monoclinic Rh₆ScC₂Se₂ in #6, (010) plane strained biaxially by +3%
functional: PET-MAD-S 1.6 (machine-learned potential)
average volume per atom: 14.9 Å³/atom

hexagonal SnSi₂ in #191
functional: GFN1-xTB (tight binding)
remark: doubtful: it relaxed to a cell whose proportions differ from the given one's by over 8%
average volume per atom: 17.1 Å³/atom

Ga3InP4 in R3m
functional: PBEsol
directionally averaged hole effective mass (harmonic mean): 0.223 m_e

hexagonal WSSe in #187, P6̄m2 site ordering, fraction of unlike pairs = 35%
functional: PET-OMAD-S+D3(BJ) (machine-learned potential)
average volume per atom: 17.6 Å³/atom

monoclinic ordered Hg₀.₂Zn₀.₈S₀.₆Se₀.₄ in #8, (0001) plane strained biaxially by +1%
functional: Stillinger-Weber (force field)
strain-induced change in total energy: 1.522 meV/atom
avg. in-plane stress (+ = tension): 1.150 GPa

hexagonal Al₄N₃P in #187
functional: PET-OMat-S+D3(BJ) (machine-learned potential)
lowest zone-centre optic mode frequency (negative when imaginary): -413.2 cm^-1

orthorhombic ordered Sn₀.₅Ge₀.₅O₂ in #31, +1% [100] uniaxial strain
functional: PBE
largest Sn–ligand distance in the first coordination shell: 2.097 Å
mean ε_trans: -0.346 %

cubic NbLaPb₂O₆ in #225
functional: PBE+rVV10L
directionally averaged hole effective mass (harmonic mean): 0.548 m_e

orthorhombic AlIn₂AsSb₂ in #22, (001) plane strained biaxially by +1.5%
functional: PET-OMat-S (machine-learned potential)
average volume per atom: 25.7 Å³/atom

trigonal ordered Cd₀.₂₅Hg₀.₂₅Zn₀.₅S in #156, (101̄0) plane strained biaxially by +2%
functional: SevenNet-l3i5+D3(BJ) (machine-learned potential)
remark: without LO-TO splitting
ω_max(Γ): 317 cm^-1

ordered ZrSe₁.₅Te₀.₅, free-standing 2D crystal, using the Mo₂Se₃Te cell parameters
functional: PBE
mean nearest-neighbour (NN) spacing: 2.673 Å
thickness t measured between outermost atomic centres: 3.988 Å
average nearest-neighbor distance at the 6-coordinate Zr site: 2.725 Å

monoclinic ordered Sn₀.₂₅Ge₀.₇₅ in #12
functional: r2SCAN
remark: doubtful: it includes the strain energy of another functional's geometry
enthalpy of formation: 0.06 eV/atom

tetragonal Zn₃CaO₄ in #121
functional: TPSS
average volume per atom: 13.3 Å³/atom

hexagonal MoSSe in #187, pressure: 3 GPa
functional: PBE+D3(BJ)
change in cell volume: -4.676 %

Na2CuF4 in P21/c, +3% uniaxial strain along [010], other dimensions held
functional: PBE+D4
largest local spin magnetic moment μ_spin: 0.760 μB

MgAg2In in Fm-3m, -4.5% uniaxial strain along [111], other dimensions held
functional: PBE+D3
remark: doubtful
strain-induced change in total energy: 17.94 meV/atom